DFT results

1. Lu2Pt6B (P4/mmm): r²SCAN average volume per atom 16.0 Å³ per atom